First-principles data

[DFT (PBEsol)] SnGe5Se3TeS2 in Cm: heat of formation = -0.26 eV/atom
[DFT (PBEsol)] MoCu5 in R32: density of states N(E) averaged over approximately E_F ± 0.4 eV = 0.746 states/eV per atom, spin polarisation of the electronic states near the Fermi level = 7.78 %, highest spin moment of any atom = 0.654 Bohr magnetons
[DFT (r2SCAN)] RhAl3S6 in R-3, (11-20) facet, 9.0 Å film: E_vac − E_VBM = 6.55 eV
[DFT (PBEsol)] Rb2TiF5 in Immm, (010) surface, 15.8 Å film: surface formation energy = 0.45 J/m²
[AM05] BaZnAl2 in R-3m, (11-20) facet, 4.3 Å film (remark: doubtful: it includes the strain energy of another functional's geometry): surface formation energy = 0.84 J/m²
[DFT (r2SCAN)] Ti2TaAl9 in C2/m, (1 0 0) facet, 20.5 Å film: average nearest-neighbor distance = 2.688 Å, z_max − z_min of the slab's atomic positions = 18.62 Å, minimum atomic pair distance r_min = 2.634 Å
[DFT (PBEsol)] ordered InAs0.4Sb0.6 in C2/m: density of states N(E) averaged over approximately E_F ± 0.2 eV = 0.553 states/eV per atom
[DFT (r2SCAN)] SrMg2Ir2 in I4/mmm, (1 0 0) facet, 6.5 Å film: surface formation energy = 1.36 J/m²